First-principles data

Formula	Space group	Case	experiment	Method	Result
Bi2 Mg1 Se4	R-3m, No. 166	gap: HSE06, wavelength: 589, thickness: 500	-	r²SCAN+rVV10 with independent particles and HSE06's gap	electronic permittivity by independent particles 12.00
As2 Bi2 Ge2 Se3	P-3m1, No. 164	-	-	r²SCAN+D4	net moment 0.00 μB per atom
Ca4 Mn1	P-3m1, No. 164	-	-	DFT (r2SCAN)	density 1.93 g/cm³; cohesive energy 2.12 eV/atom; states at Fermi level 0.579 per eV per atom
O5 Rb1 Sb1 Zr1	Pnma, No. 62	-	-	DFT (r2SCAN)	theoretical band gap 3.55 eV
Au2 Cd1 Sc1	Fm-3m, No. 225	-	-	DFT (r2SCAN)	net moment 0.00 μB per atom
Cs2BaCl4	I-42d	-	-	r²SCAN+rVV10	shear modulus 10 GPa; Young's modulus 27 GPa
AlPS4	P-42c	-	-	hybrid DFT (HSE06)	theoretical least direct gap 4.13 eV
lutetium oxide fluoride	P4/nmm, No. 129	-	-	vdW-DF-cx	net moment 0.00 μB per atom
HgBr	I4/mmm	-	formation enthalpy -210 kJ/mol for Hg2Br2 (298 K)	r²SCAN+D4	energy of formation -0.51 eV per atom
Al2 Be3 Eu1 O7	Cm, No. 8	-	-	DFT (r2SCAN)	density 4.70 g/cm³; energy above competing phases 61 meV/atom; cohesive energy 6.21 eV/atom
anhydrous sodium sulfate	I-42m, No. 121	-	Na2SO4 (thenardite, Fddd): density 2.65 g/cm³ (single crystal)	hybrid DFT (HSE06)	theoretical least direct gap 6.79 eV; density 2.08 g/cm³; energy above competing phases 15 meV/atom
Zn2SnGeN4	I-42m	-	-	DFT (r2SCAN)	volume 12.3 Å³ per atom
Ca1 K2 O6 Os1	Fm-3m, No. 225	-	-	DFT (PBE)	density 4.55 g/cm³; cohesive energy 4.82 eV/atom
silyl bromide	Cmc21, No. 36	-	-	r²SCAN+D4	density 2.10 g/cm³; energy above competing phases -8 meV/atom
Ge1 Ir1 Mn1	P63/mmc, No. 194	-	-	DFT (r2SCAN)	density 12.07 g/cm³; cohesive energy 5.10 eV/atom; states at Fermi level 0.421 per eV per atom
Ce2 Cu9 Mn2 Zn6	R-3m, No. 166	-	-	DFT (PBE)	energy of formation -0.12 eV per atom
O5 Si1 Yb3	I4/mcm, No. 140	-	-	DFT (r2SCAN)	net moment 0.00 μB per atom
Co1 P1 Sc1	Pnma, No. 62	-	-	DFT (r2SCAN)	energy of formation -1.15 eV per atom
PbBi4Te4S3	P-3m1	-	-	optB86b-vdW	net moment 0.00 μB per atom
Br2 Ca4 S1 Si1	Imma, No. 74	-	-	r²SCAN+rVV10	volume 27.1 Å³ per atom
potassium manganese trichloride	P6322, No. 182	-	KMnCl3 (α, Pnma): ordered moment 4.6 μB (for Mn)	r²SCAN+U	largest atomic moment 4.50 μB; magnetisation 0.00 T; lead of parallel spins over the best other order -17 meV per magnetic atom
tetragonal cesium lead trichloride	-	-	-	hybrid DFT (HSE06)	theoretical least direct gap 2.94 eV
O4 Ru1 Ti1	Pbcn, No. 60	-	-	r²SCAN+U	volume 10.5 Å³ per atom
MoRu2Be20	Fd-3m	-	-	DFT (r2SCAN)	density 3.61 g/cm³; energy above competing phases 171 meV/atom; cohesive energy 4.16 eV/atom; states at Fermi level 0.20 per eV per atom
Cs1 O6 Sc1 Ti2	C2/m, No. 12	-	-	r²SCAN+rVV10	net moment 0.00 μB per atom
Cu2 K2 Se4 Sn1	Ibam, No. 72	-	-	DFT (PBE)	density 4.38 g/cm³; energy above competing phases 22 meV/atom; cohesive energy 3.12 eV/atom
Ga1 Sn1 Sr1	P63/mmc, No. 194	-	-	DFT (PBE)	density 5.26 g/cm³; energy above competing phases -13 meV/atom; cohesive energy 3.02 eV/atom; states at Fermi level 0.18 per eV per atom
Cs2 Ga1 H6 Na1	Fm-3m, No. 225	-	-	DFT (r2SCAN)	volume 15.8 Å³ per atom
Fe1 In1 O4 Zn1	R3m, No. 160	-	-	r²SCAN+U	volume 11.9 Å³ per atom
Ba1 Bi1 Rh1	P213, No. 198	-	-	r²SCAN+rVV10	theoretical band gap 0.00 eV
EuWO4I	C2/m	-	-	the learned potential PET-OMATPES, at its own relaxed structure and not DFT's	volume in a learned potential, at its own relaxed structure 20.11 Å³ per atom; formation energy in a learned potential, at its own relaxed structures -2.418 eV per atom; energy above rivals in a learned potential, at its own relaxed structures -3 meV per atom
Au1 Ba1 F1 Se1	Cmme, No. 67	-	-	hybrid DFT (HSE06)	theoretical least direct gap 2.38 eV